Calculated properties

Crystal & Case & Method & Remark & Result \\
\hline
amorphous Si3N4 with 4.3 NH2 and 4.3 NH per nm² & reaction N-H* + Ru(EtCp)2 → N-Ru(EtCp)* + EtCpH (Ru(EtCp)2 = bis(ethylcyclopentadienyl)ruthenium) at a full inhibitor layer of phenol (bound by phenol → C6H5O* + H*; 1.7 per nm²), 1.16 nm² cell & r2SCAN+rVV10 & one patch of a glass that a learned potential made; the slab has a lower form & Bader charge on the reacting N atom in the transition state -1.56 e; Bader charge on the reacting H atom in the transition state 0.31 e; Bader charge on the reacting Ru atom in the transition state 0.78 e; Bader charge on the reacting C atom in the transition state -0.15 e \\
AlN(0001), with NH2 on three in four of the top Al atoms and NH3 on the rest, carrying the product of RuCpEt(CO)2 → Ru(C5H5)Et(CO)* + CO & reaction Ru(C5H5)Et(CO)* + H2 → Ru(C5H5)Et(CO)(H2) (which leaves the surface, with the co-reactant's H-H bond parted), surface cell area 1.00 nm² & r2SCAN+rVV10 & the polar slab has an unscreened field; the precursor's own reaction is doubtful & Bader charge on the reacting N atom in the transition state -1.52 e; Bader charge on the reacting Ru atom in the transition state 0.77 e \\